Relaxed structures from a DFT study of interstitial Cu at the P core of the 30° Shockley partial in GaP (F-43m)

They can include metastable forms and reference structures, such as a clean host or a free molecule. Learned potentials proposed many of the starting structures, and made any amorphous part.

The defect in the dipole's cell (CuGa288P288, charge +1), relaxed in r2SCAN:
577
Lattice="20.6184 -18.908 0.9328 19.5518 18.908 -0.8187 0 0 15.4207" pbc="T T T"
P 12.016 9.048 -0.343
Ga 27.622 9.818 -0.278
P 16.535 5.896 -0.175
Ga 25.44 6.665 -0.198
P 18.739 9.03 -0.157
P 25.411 9.024 -0.203
Ga 14.262 9.824 -0.223
Ga 20.966 9.806 -0.153
P 14.285 12.189 -0.198
P 21.07 2.74 -0.067
Ga 16.604 3.54 -0.11
Ga 23.288 3.526 -0.092
P 23.223 5.884 -0.146
Ga 18.768 6.671 -0.144
P 20.965 12.168 -0.12
Ga 23.187 12.94 -0.15
Ga 16.526 12.967 -0.128
P 23.206 15.305 -0.082
Ga 14.637 0.398 0.05
Ga 21.181 0.382 0.045
P 16.587 15.33 -0.044
Ga 18.825 16.126 -0.02
P 12.48 -0.441 0.135
Ga 25.828 -2.747 0.23
Ga 12.5 -2.81 0.275
P 28.169 -6.669 0.389
Ga 10.319 -6.069 0.448
P 30.426 -3.449 0.388
Ga 30.408 -5.834 0.48
P 10.351 -3.751 0.45
P 8.072 -6.747 0.566
Ga 5.863 -2.832 0.663
Ga 32.692 -2.702 0.826
P 5.911 -0.441 0.784
Ga 3.701 0.458 0.815
P 39.639 -0.409 1.057
Ga 37.429 0.397 1.117
P 4.055 2.78 1.144
P 32.868 -0.356 1.228
Ga 6.332 3.55 1.218
P 6.385 5.908 1.32
Ga 33.162 3.603 1.441
P 33.199 5.952 1.476
Ga 8.643 6.669 1.501
P 9.253 -0.631 1.59
P 10.992 2.701 1.629
P 30.952 2.884 1.608
Ga 28.759 6.724 1.609
P 28.744 9.071 1.63
Ga 10.897 9.863 1.559
Ga 13.225 3.534 1.734
P 13.165 5.894 1.66
P 26.559 5.898 1.722
Ga 15.406 6.678 1.739
P 15.386 9.039 1.717
Ga 24.3 9.801 1.734
P 17.725 2.746 1.841
P 24.406 2.744 1.839
Ga 19.951 3.528 1.849
Ga 26.615 3.535 1.775
P 19.885 5.886 1.792
Ga 22.109 6.665 1.782
P 22.079 9.025 1.771
Ga 17.622 9.816 1.768
P 17.633 12.178 1.802
P 24.294 12.161 1.762
Ga 19.863 12.954 1.819
P 28.887 -0.393 1.882
Ga 24.536 0.385 1.936
P 19.904 15.319 1.9
Ga 22.126 16.094 1.872
P 15.651 -0.4 2.033
P 22.323 -0.405 1.973
Ga 11.33 0.382 1.992
Ga 17.864 0.391 1.991
P 18.007 -16.142 2.12
Ga 20.223 -15.334 2.081
P 20.233 -3.544 2.107
Ga 15.78 -2.758 2.132
Ga 22.458 -2.761 2.109
P 20.293 -12.977 2.164
Ga 15.86 -12.181 2.221
Ga 22.522 -12.192 2.175
P 15.866 -9.825 2.245
P 22.549 -9.833 2.203
Ga 18.085 -9.042 2.203
Ga 24.785 -9.049 2.246
P 18.066 -6.685 2.187
P 24.778 -6.689 2.22
Ga 20.29 -5.901 2.172
P 13.573 -3.561 2.221
P 26.973 -3.536 2.199
Ga 29.205 -2.71 2.239
Ga 30.939 0.626 2.241
Ga 13.613 -5.923 2.262
Ga 27.014 -5.896 2.289
Ga 9.194 -2.918 2.307
P 29.28 -9.861 2.392
Ga 11.418 -9.079 2.37
P 11.405 -6.727 2.398
P 31.533 -6.666 2.443
Ga 6.959 -5.981 2.506
P 6.976 -3.625 2.548
Ga 7.387 0.428 2.638
Ga 33.785 -5.911 2.652
P 33.837 -3.549 2.735
Ga 36.1 -2.778 2.826
P 2.69 -0.425 2.831
Cu 4.979 -0.262 2.888
Ga 0.477 0.445 2.917
P 36.337 -0.419 3.028
Ga 34.142 0.363 3.125
P 7.521 2.739 3.137
P 34.248 2.753 3.326
Ga 32.095 6.72 3.424
Ga 9.806 3.469 3.486
Ga 29.885 3.693 3.547
P 9.782 5.85 3.462
P 29.858 6.017 3.538
P 12.018 9.049 3.513
Ga 12.024 6.673 3.563
Ga 14.261 9.83 3.633
Ga 27.633 9.825 3.575
P 14.354 2.743 3.704
P 27.727 2.755 3.696
Ga 16.593 3.53 3.749
P 16.53 5.889 3.682
P 23.229 5.887 3.708
Ga 18.764 6.669 3.713
Ga 25.447 6.675 3.655
P 18.741 9.031 3.698
P 25.417 9.035 3.651
Ga 20.97 9.812 3.703
P 14.278 12.197 3.66
P 20.98 12.178 3.735
Ga 16.52 12.969 3.733
Ga 23.206 12.959 3.707
Ga 27.801 0.371 3.826
P 21.075 2.742 3.786
Ga 23.29 3.527 3.761
P 16.572 15.332 3.822
P 23.262 15.334 3.772
Ga 18.807 16.125 3.842
P 19.004 -0.402 3.91
P 25.605 -0.407 3.903
Ga 14.48 0.393 3.932
Ga 21.211 0.386 3.891
P 21.326 -16.118 4.012
Ga 23.565 -15.337 4.019
Ga 19.115 -2.759 4.026
P 12.233 -0.417 4.04
Ga 16.899 -15.346 4.065
P 16.959 -12.982 4.133
P 23.641 -12.979 4.106
Ga 19.178 -12.191 4.1
P 19.197 -9.83 4.128
Ga 21.424 -9.046 4.127
P 21.41 -6.687 4.108
Ga 16.953 -5.906 4.116
Ga 23.642 -5.907 4.133
P 16.901 -3.548 4.056
P 23.587 -3.55 4.06
Ga 12.443 -2.772 4.136
Ga 25.817 -2.756 4.092
Ga 25.883 -12.194 4.17
P 25.916 -9.83 4.188
Ga 14.757 -9.051 4.184
P 14.738 -6.696 4.174
P 28.172 -6.666 4.243
P 30.441 -3.445 4.238
P 12.546 -9.845 4.266
Ga 28.161 -9.042 4.294
Ga 10.262 -5.908 4.315
Ga 30.414 -5.832 4.333
P 10.223 -3.513 4.329
P 8.062 -6.726 4.424
Ga 5.959 -2.836 4.541
Ga 32.729 -2.733 4.669
P 6.336 -0.464 4.672
Ga 31.008 0.623 4.723
P 39.579 -0.41 4.937
Ga 3.868 0.465 4.891
Ga 37.371 0.401 5.003
P 4.089 2.799 5.021
P 33.06 -0.413 5.072
Ga 6.361 3.545 5.071
P 6.398 5.907 5.164
Ga 33.183 3.608 5.276
P 33.207 5.956 5.332
P 30.988 2.868 5.425
Ga 8.651 6.672 5.352
Ga 10.897 9.866 5.414
P 10.949 2.679 5.511
P 13.154 5.879 5.52
Ga 28.754 6.732 5.489
P 28.742 9.077 5.493
Ga 13.203 3.512 5.601
Ga 26.606 3.54 5.611
P 19.887 5.886 5.646
P 26.555 5.902 5.577
Ga 15.398 6.67 5.594
Ga 22.111 6.664 5.635
P 15.384 9.033 5.57
P 22.078 9.023 5.627
Ga 17.622 9.813 5.622
Ga 24.298 9.798 5.59
P 24.288 12.157 5.624
P 29.065 -0.342 5.727
P 17.73 2.746 5.693
P 24.399 2.744 5.695
Ga 19.954 3.528 5.703
P 17.637 12.176 5.654
Ga 19.867 12.96 5.671
P 19.919 15.325 5.745
Ga 22.148 16.101 5.72
P 15.672 -0.405 5.83
P 22.301 -0.408 5.843
Ga 17.879 0.391 5.812
Ga 24.504 0.385 5.817
P 17.994 -16.14 5.981
Ga 20.213 -15.331 5.956
P 20.289 -12.974 6.022
Ga 22.518 -12.185 6.032
P 18.065 -6.684 6.047
Ga 20.288 -5.903 6.03
P 13.575 -3.566 6.042
P 20.23 -3.545 5.968
Ga 15.781 -2.763 5.971
Ga 22.453 -2.763 5.968
Ga 11.179 0.369 6.043
Ga 15.866 -12.178 6.076
P 15.868 -9.823 6.104
P 22.55 -9.826 6.057
Ga 18.087 -9.041 6.061
Ga 24.787 -9.043 6.103
P 24.785 -6.681 6.075
Ga 13.617 -5.926 6.102
Ga 27.025 -5.884 6.143
P 26.995 -3.519 6.05
Ga 29.234 -2.678 6.087
P 29.283 -9.86 6.246
Ga 11.418 -9.082 6.193
P 11.408 -6.732 6.19
P 31.531 -6.664 6.3
Ga 6.953 -5.992 6.381
Ga 9.158 -2.888 6.376
Ga 33.781 -5.908 6.517
P 6.957 -3.643 6.469
P 33.825 -3.545 6.614
Ga 36.084 -2.766 6.694
P 2.739 -0.428 6.702
Ga 0.539 0.415 6.735
Ga 7.099 0.459 6.763
P 36.267 -0.402 6.925
Ga 34.054 0.421 7.047
P 7.47 2.771 7.028
P 9.156 -0.593 7.071
P 34.234 2.786 7.192
P 9.771 5.857 7.321
Ga 32.088 6.725 7.277
Ga 9.778 3.48 7.357
Ga 29.892 3.589 7.381
P 29.873 5.948 7.383
Ga 12.017 6.674 7.419
P 12.017 9.049 7.368
Ga 27.622 9.82 7.434
P 27.709 2.771 7.541
P 16.535 5.896 7.537
Ga 25.44 6.666 7.512
P 25.411 9.024 7.507
Ga 14.263 9.826 7.487
P 14.286 12.19 7.512
Ga 27.879 0.418 7.618
P 14.376 2.743 7.557
P 21.07 2.74 7.643
Ga 16.603 3.54 7.601
Ga 23.288 3.526 7.618
P 23.223 5.885 7.565
Ga 18.768 6.672 7.567
P 18.74 9.032 7.554
Ga 20.967 9.809 7.559
P 20.968 12.172 7.592
Ga 23.189 12.947 7.566
Ga 16.527 12.969 7.584
P 23.212 15.311 7.639
P 25.665 -0.395 7.729
P 16.59 15.33 7.667
Ga 18.828 16.13 7.694
P 12.472 -0.441 7.849
P 18.966 -0.401 7.773
Ga 14.63 0.398 7.762
Ga 21.181 0.382 7.755
P 21.338 -16.132 7.86
Ga 16.898 -15.342 7.929
Ga 23.567 -15.316 7.889
P 16.884 -3.543 7.913
P 23.597 -3.543 7.912
Ga 19.102 -2.757 7.881
Ga 25.828 -2.747 7.94
P 16.959 -12.98 7.991
P 23.641 -12.965 7.958
Ga 19.179 -12.189 7.96
Ga 25.889 -12.2 8.022
P 19.201 -9.829 7.984
P 25.918 -9.834 8.041
Ga 14.747 -9.049 8.04
Ga 21.427 -9.044 7.983
P 14.723 -6.69 8.032
P 21.416 -6.685 7.963
Ga 16.942 -5.903 7.972
Ga 23.647 -5.902 7.986
Ga 12.496 -2.808 7.987
P 12.527 -9.826 8.121
Ga 28.161 -9.044 8.148
P 28.169 -6.668 8.099
P 30.426 -3.449 8.098
Ga 10.317 -6.062 8.159
Ga 30.409 -5.834 8.191
P 10.347 -3.744 8.165
P 8.072 -6.746 8.283
Ga 5.862 -2.798 8.401
Ga 32.692 -2.702 8.536
P 5.898 -0.416 8.558
Ga 3.759 0.438 8.667
P 39.636 -0.408 8.776
Ga 37.43 0.399 8.83
P 32.866 -0.356 8.937
P 4.058 2.783 8.873
Ga 6.326 3.562 8.946
P 6.385 5.917 9.035
Ga 33.162 3.603 9.151
P 33.199 5.952 9.186
Ga 8.643 6.671 9.215
P 9.218 -0.603 9.336
P 10.991 2.7 9.342
P 30.952 2.884 9.318
Ga 28.759 6.722 9.319
P 28.745 9.069 9.34
Ga 10.897 9.864 9.27
Ga 13.222 3.535 9.446
P 13.165 5.895 9.371
P 26.56 5.897 9.432
Ga 15.405 6.679 9.45
P 15.387 9.04 9.428
Ga 24.301 9.802 9.444
P 24.406 2.744 9.549
Ga 26.615 3.535 9.485
P 19.885 5.886 9.502
Ga 22.109 6.666 9.493
P 22.079 9.026 9.482
Ga 17.623 9.818 9.479
P 17.636 12.181 9.513
P 24.296 12.161 9.473
Ga 19.865 12.964 9.53
P 28.886 -0.393 9.592
Ga 24.536 0.385 9.646
P 17.726 2.746 9.551
Ga 19.951 3.528 9.56
P 19.915 15.328 9.612
Ga 22.139 16.124 9.592
P 15.652 -0.4 9.741
P 22.323 -0.405 9.682
Ga 11.311 0.376 9.705
Ga 17.864 0.392 9.7
P 18.007 -16.141 9.832
Ga 20.225 -15.338 9.804
P 20.233 -3.544 9.816
Ga 15.78 -2.759 9.842
Ga 22.458 -2.761 9.819
P 20.293 -12.979 9.876
Ga 15.86 -12.181 9.932
Ga 22.521 -12.186 9.892
P 22.548 -9.828 9.915
Ga 18.086 -9.042 9.913
P 18.066 -6.684 9.897
P 24.778 -6.688 9.93
Ga 20.29 -5.901 9.881
P 13.574 -3.562 9.93
P 26.973 -3.536 9.909
Ga 29.205 -2.709 9.949
P 15.866 -9.825 9.955
Ga 24.784 -9.048 9.957
Ga 13.614 -5.923 9.972
Ga 27.015 -5.895 10
Ga 9.193 -2.894 10.018
Ga 30.938 0.627 9.951
P 29.281 -9.86 10.104
Ga 11.419 -9.079 10.08
P 11.406 -6.728 10.106
P 31.533 -6.666 10.153
Ga 6.957 -5.969 10.221
P 6.976 -3.613 10.271
Ga 33.785 -5.911 10.362
P 33.837 -3.549 10.445
Ga 7.222 0.394 10.354
Ga 36.099 -2.778 10.535
P 2.723 -0.411 10.576
Ga 0.526 0.409 10.631
P 36.331 -0.419 10.737
Ga 34.138 0.363 10.834
P 7.502 2.714 10.85
P 34.246 2.754 11.036
Ga 32.095 6.719 11.134
Ga 9.785 3.453 11.192
P 9.777 5.84 11.172
P 29.858 6.016 11.248
P 12.016 9.045 11.224
Ga 29.885 3.692 11.257
Ga 12.018 6.668 11.273
Ga 14.259 9.828 11.343
Ga 27.633 9.824 11.284
P 14.354 2.743 11.414
P 27.727 2.754 11.406
P 16.53 5.889 11.392
P 23.23 5.887 11.418
Ga 18.764 6.669 11.423
Ga 25.447 6.674 11.365
P 18.741 9.031 11.408
P 25.417 9.033 11.361
Ga 20.969 9.812 11.413
P 14.277 12.195 11.37
P 20.979 12.177 11.445
Ga 16.518 12.968 11.442
Ga 23.204 12.958 11.415
Ga 27.801 0.371 11.536
P 21.076 2.742 11.496
Ga 16.593 3.53 11.459
Ga 23.291 3.527 11.471
P 16.571 15.33 11.531
P 23.258 15.326 11.483
Ga 18.805 16.128 11.549
P 19.005 -0.403 11.619
P 25.605 -0.406 11.613
Ga 14.483 0.393 11.64
Ga 21.212 0.385 11.601
P 21.329 -16.134 11.723
Ga 23.563 -15.331 11.738
Ga 19.116 -2.759 11.736
P 12.238 -0.419 11.745
Ga 16.898 -15.345 11.776
P 16.959 -12.982 11.843
P 23.639 -12.973 11.819
Ga 19.178 -12.191 11.811
P 19.197 -9.83 11.838
Ga 21.423 -9.043 11.838
P 21.41 -6.685 11.819
Ga 16.954 -5.906 11.826
Ga 23.642 -5.906 11.843
P 16.902 -3.548 11.766
P 23.587 -3.549 11.77
Ga 12.445 -2.774 11.846
Ga 25.817 -2.756 11.803
Ga 25.88 -12.188 11.884
P 25.915 -9.826 11.899
Ga 14.758 -9.051 11.894
P 14.738 -6.697 11.884
P 30.441 -3.445 11.949
P 12.546 -9.846 11.976
Ga 28.161 -9.041 12.005
P 28.172 -6.665 11.953
Ga 10.264 -5.91 12.022
Ga 30.414 -5.831 12.044
P 10.227 -3.517 12.032
P 8.064 -6.728 12.131
Ga 5.935 -2.797 12.243
Ga 32.729 -2.733 12.378
P 6.186 -0.423 12.354
Ga 3.942 0.405 12.447
Ga 31.007 0.623 12.432
P 39.564 -0.409 12.637
Ga 37.365 0.401 12.709
P 4.088 2.764 12.712
P 33.059 -0.413 12.783
Ga 6.343 3.544 12.767
P 6.395 5.905 12.874
Ga 33.183 3.608 12.986
P 33.207 5.956 13.043
P 30.988 2.868 13.135
Ga 8.646 6.669 13.059
Ga 10.896 9.865 13.124
P 10.948 2.676 13.217
P 13.152 5.877 13.229
Ga 28.754 6.73 13.199
P 28.742 9.075 13.202
Ga 13.202 3.511 13.309
Ga 26.606 3.539 13.322
P 26.555 5.901 13.287
Ga 15.397 6.668 13.304
Ga 22.111 6.663 13.345
P 15.383 9.032 13.28
P 22.078 9.023 13.336
Ga 17.62 9.812 13.332
Ga 24.299 9.796 13.299
P 24.289 12.154 13.331
P 29.064 -0.342 13.438
P 17.731 2.746 13.402
P 24.399 2.744 13.405
Ga 19.955 3.528 13.413
P 19.887 5.886 13.356
P 17.636 12.174 13.363
Ga 19.865 12.959 13.379
Ga 22.141 16.107 13.423
P 15.676 -0.405 13.538
Ga 17.881 0.391 13.521
Ga 24.504 0.385 13.527
P 19.915 15.324 13.454
P 22.301 -0.407 13.554
P 17.992 -16.14 13.69
Ga 20.214 -15.336 13.656
P 20.288 -12.977 13.731
Ga 22.516 -12.181 13.741
Ga 20.288 -5.902 13.741
P 20.23 -3.545 13.679
Ga 15.783 -2.763 13.681
Ga 22.453 -2.763 13.679
Ga 11.193 0.37 13.745
Ga 15.865 -12.178 13.786
P 15.868 -9.823 13.815
P 22.548 -9.823 13.768
Ga 18.087 -9.041 13.771
Ga 24.786 -9.041 13.815
P 18.065 -6.684 13.758
P 24.785 -6.679 13.786
Ga 13.618 -5.927 13.812
P 13.578 -3.568 13.752
P 26.995 -3.518 13.761
Ga 29.234 -2.678 13.797
Ga 11.419 -9.084 13.903
P 11.409 -6.734 13.898
Ga 27.025 -5.883 13.854
P 29.282 -9.862 13.956
P 31.53 -6.665 14.01
Ga 6.953 -5.992 14.082
Ga 9.164 -2.902 14.077
Ga 33.781 -5.909 14.227
P 6.958 -3.642 14.151
P 33.824 -3.545 14.324
P 2.73 -0.422 14.31
Ga 36.082 -2.767 14.402
Ga 0.534 0.411 14.425
Ga 7.121 0.443 14.374
P 36.265 -0.403 14.634
P 7.468 2.756 14.722
P 9.169 -0.605 14.756
Ga 34.052 0.421 14.758
P 34.234 2.785 14.903
P 9.769 5.854 15.029
Ga 32.087 6.725 14.988
Ga 9.773 3.476 15.061
Ga 29.892 3.589 15.092
P 29.873 5.948 15.095
Ga 12.016 6.672 15.128
Ga 27.879 0.418 15.329
P 14.377 2.742 15.266
P 27.709 2.771 15.252
P 25.665 -0.394 15.44
P 18.966 -0.4 15.484
P 21.336 -16.135 15.565
Ga 16.897 -15.342 15.637
Ga 23.568 -15.324 15.565
P 16.885 -3.543 15.624
P 23.597 -3.543 15.623
Ga 19.103 -2.757 15.593
P 16.959 -12.98 15.701
P 23.641 -12.971 15.661
Ga 19.178 -12.189 15.667
Ga 25.888 -12.202 15.728
P 19.2 -9.829 15.694
Ga 21.427 -9.044 15.694
P 14.723 -6.69 15.743
P 21.415 -6.685 15.674
Ga 16.942 -5.903 15.683
Ga 23.647 -5.902 15.697
P 12.526 -9.826 15.832
P 25.917 -9.836 15.751
Ga 14.747 -9.049 15.75
Ga 28.16 -9.045 15.857
